DFT results

CsIn2AcBr6 [R3]; r2SCAN+rVV10; energy separation between the two highest valence bands: 0.38 eV
FrMg4Sb3 [P4/mmm]; r2SCAN+rVV10; energy separation between the two highest valence bands: 0.00 eV
tetraphosphorus heptoxide (P4O7) [P21/c]; r2SCAN+rVV10; energy separation between the two highest valence bands: 0.03 eV
C9H17NO2 [P-1]; r2SCAN+rVV10; energy separation between the two highest valence bands: 0.00 eV